First-principles data

Cu6InSi (Pmm2, #25) | DFT (LDA) | mean density of states in a window of roughly ±0.4 eV centred on E_F 0.284 states/eV per atom
palladium phosphide sulfide (P2_13, #198), neutral V(S), 24-atom host supercell | DFT (PBEsol) | mean density of states in a window of roughly ±0.4 eV centred on E_F 0.447 states/eV per atom